First-principles data

Calculations on gaseous SbCl4 (name: antimony tetrachloride) with ωB97M-V without VV10//ωB97X-D3(BJ) yield a permanent electric dipole moment of 0.59 D. With ωB97M-V without VV10//ωB97X-D3(BJ), we obtain for gaseous MoBr2(CO)3 (name: dibromotricarbonylmolybdenum) (remark: a ground state's spin is unsure) a permanent electric dipole moment of 1.34 D. Calculations on gaseous MoHCp2(OH) with ωB97X-D3(BJ) yield a magnitude of the dipole moment of 2.47 D. Calculations on gaseous Hf(OSi(NH2)3)I3 with ωB97X-D3(BJ) yield a magnitude of the dipole moment of 6.74 D. With ωB97M-V without VV10//ωB97X-D3(BJ), we obtain for gaseous BF (name: boron monofluoride) a permanent electric dipole moment of 0.91 D and an electronic contribution to the mean static polarizability of 3.04 Å3. Calculations on gaseous MgCl(OEt) (name: chloro(ethoxo)magnesium) with ωB97M-V without VV10//ωB97X-D3(BJ) yield a permanent electric dipole moment of 1.76 D. Calculations on gaseous Hf(vinyl)Cl3 with PBE0-D3(BJ) yield a total dipole moment of 1.64 D, a highest occupied molecular orbital (HOMO) energy of -8.49 eV, a computed frontier orbital energy gap of 6.27 eV, a ZPVE of 116.9 kJ/mol, an entropy at 298 K and standard pressure of 419 J/(mol K) and a strongest IR band position (harmonic) of 402 cm-1. Calculations on the isolated neutral Zn–Bi diatomic system (positive sign corresponds to δ+ on Bi, lowest electronic state obtained) with scalar-relativistic r2SCAN yield a dipole moment at R = 2.4 Å of 0.58 D, a dipole moment at R = 2.6 Å of 0.34 D and a dipole moment at R = 2.8 Å of 0.14 D.